DFT results

Calculations on adsorbed CH2OH on Rh(111) bearing 1.3 preadsorbed 1,1,1,5,5,5-hexafluoroacetylacetonate (hfac) groups per nm² (1.57 nm² cell, hfac: hexafluoroacetylacetonate) with rev-vdW-DF2 (remark: this method missed its lab check on clean surfaces; the clean surface's cell may differ in width) yield a coverage-induced change in adsorption energy from the clean surface (positive if weaker) of -0.35 eV.
Calculations on CH2CH2I on CO-precovered Mo(110) (10.7 CO/nm²) (1.12 nm² cell) with r²SCAN+rVV10//rev-vdW-DF2 (remark: the same calculation in rev-vdW-DF2 missed its lab check on clean surfaces; an adsorbed state may be short-lived) yield a coverage-induced change in adsorption energy from the clean surface (positive if weaker) of 1.08 eV.
With RPBE//rev-vdW-DF2, we obtain for H2 adsorbed on a Ru(0001) slab already carrying 1.9 Me-amd per nm² (1.59 nm² cell, Me-amd: N,N'-dimethylacetamidinate) (remark: the same calculation in rev-vdW-DF2 missed its lab check on clean surfaces; it may split as it lands; the clean surface's cell may differ in width) a coverage-induced change in adsorption energy from the clean surface (positive if weaker) of 0.15 eV.
With r²SCAN+rVV10//rev-vdW-DF2, we obtain for adsorbed C2H5 on Ir(111) bearing 1.9 preadsorbed 1,1,1,5,5,5-hexafluoroacetylacetonate (hfac) groups per nm² (1.61 nm² cell, hfac: hexafluoroacetylacetonate) (remark: the same calculation in rev-vdW-DF2 missed its lab check on clean surfaces; the clean surface's cell may differ in width) a coverage-induced change in adsorption energy from the clean surface (positive if weaker) of 0.01 eV.
Calculations on SiH3N(CH3)2/iPr-amd-covered CoSi2(111) (Si-terminated, 1.3 iPr-amd/nm²) (1.49 nm² cell, iPr-amd: N,N'-diisopropylacetamidinate) with r²SCAN+rVV10//rev-vdW-DF2 (remark: the same calculation in rev-vdW-DF2 missed its lab check on clean surfaces; it may split as it lands; the clean surface's cell may differ in width) yield a coverage-induced change in adsorption energy from the clean surface (positive if weaker) of 0.69 eV.
With rev-vdW-DF2, we obtain for HI* on Si-terminated tetragonal MoSi2(112) with I* preadsorbed at 6.5 nm⁻² (1.24 nm² cell) (remark: this method missed its lab check on clean surfaces; the surface itself rearranges; an adsorbed state may be short-lived; the layer has a lower arrangement that the search missed) a coverage-induced change in adsorption energy from the clean surface (positive if weaker) of 0.05 eV.
Calculations on SiHCl2 adsorbed on the Co/Si-terminated (100) surface of CoSi at an acetylacetonate precoverage of 2.6 nm⁻² (1.56 nm² cell, acac: acetylacetonate) with rev-vdW-DF2 (remark: this method missed its lab check on clean surfaces; the clean surface's cell may differ in width) yield a coverage-induced change in adsorption energy from the clean surface (positive if weaker) of 0.50 eV.
With optB88-vdW//rev-vdW-DF2, we obtain for SiH3SiH2SiH2 adsorbed on F-precovered (14.8 nm⁻²) Si-terminated Mo3Si(110) (1.35 nm² cell) (remark: the same calculation in rev-vdW-DF2 missed its lab check on clean surfaces; the surface itself rearranges; the layer rearranges into a lower form than its reference; an adsorbate has partly split; the layer has a lower arrangement that the search missed; may include a further rebuilding of the surface) a coverage-induced change in adsorption energy from the clean surface (positive if weaker) of 1.35 eV.
With optB88-vdW//rev-vdW-DF2, we obtain for SiHCl2* on Si-terminated tetragonal WSi2(112) with F* preadsorbed at 14.5 nm⁻² (1.24 nm² cell) (remark: the same calculation in rev-vdW-DF2 missed its lab check on clean surfaces; the surface itself rearranges; the layer rearranges into a higher form than its reference, and a lower one may exist; an adsorbed state may be short-lived; the layer has a lower arrangement that the search missed; may include a further rebuilding of the surface) a coverage-induced change in adsorption energy from the clean surface (positive if weaker) of 0.92 eV.
Calculations on acac adsorbed on Al-terminated RuAl(100) precovered with 7.4 Al per nm² (1.61 nm² cell, acac: acetylacetonate) with r²SCAN+rVV10//rev-vdW-DF2 (remark: the same calculation in rev-vdW-DF2 missed its lab check on clean surfaces; the clean surface's cell may differ in width) yield a coverage-induced change in adsorption energy from the clean surface (positive if weaker) of -0.80 eV.
Calculations on adsorbed Al(CH3)2Cl on iPr-dad-precovered (1.2 nm⁻²) Al/Ni-terminated NiAl(110) (1.64 nm² cell, iPr-dad: 1,4-diisopropyl-1,4-diazabutadiene) with RPBE//rev-vdW-DF2 (remark: the same calculation in rev-vdW-DF2 missed its lab check on clean surfaces; the clean surface's cell may differ in width) yield a coverage-induced change in adsorption energy from the clean surface (positive if weaker) of 0.39 eV.